Calculated properties

K2Zr(BO3)2 (R-3m); r2SCAN meta-GGA; average vibrational frequency of the potassium atoms: 142 1/cm; average vibrational frequency of the zirconium atoms: 230 1/cm; average vibrational frequency of the boron atoms: 893 1/cm; average vibrational frequency of the oxygen atoms: 472 1/cm
Cs2Mg(SCN)4·2H2O (C2/c); r2SCAN+rVV10; average vibrational frequency of the cesium atoms: 57 1/cm; average vibrational frequency of the magnesium atoms: 303 1/cm; average vibrational frequency of the carbon atoms: 760 1/cm; average vibrational frequency of the oxygen atoms: 376 1/cm; average vibrational frequency of the nitrogen atoms: 554 1/cm; average vibrational frequency of the hydrogen atoms: 1638 1/cm
Lu$_{3}$Ga$_{5}$O$_{12}$ garnet; r2SCAN meta-GGA; average vibrational frequency of the lutetium atoms: 127 1/cm; average vibrational frequency of the gallium atoms: 253 1/cm; average vibrational frequency of the oxygen atoms: 465 1/cm
CoZr2S4 (Cm); r2SCAN meta-GGA; average vibrational frequency of the cobalt atoms: 176 1/cm; average vibrational frequency of the zirconium atoms: 159 1/cm; average vibrational frequency of the sulfur atoms: 272 1/cm